Simulation summary

- gaseous InCl3, name: indium trichloride: binary-encounter-Bethe (BEB) theory on G0W0 levels//ωB97X-D3(BJ) (remark: not checked against measurements) electron-impact TICS at 15 eV 1.81 Å², electron-impact TICS at 20 eV 5.19 Å², electron-impact TICS at 30 eV 9.44 Å², electron-impact TICS at 50 eV 13.0 Å², electron-impact TICS at 70 eV 13.6 Å², electron-impact TICS at 100 eV 13.2 Å²
- gaseous CH3F, name: fluoromethane: binary-encounter-Bethe (BEB) theory on G0W0 levels//ωB97X-D3(BJ) (remark: not checked against measurements) electron-impact TICS at 15 eV 0.131 Å², electron-impact TICS at 20 eV 0.758 Å², electron-impact TICS at 30 eV 2.10 Å², electron-impact TICS at 50 eV 3.47 Å², electron-impact TICS at 70 eV 3.96 Å², electron-impact TICS at 100 eV 4.10 Å²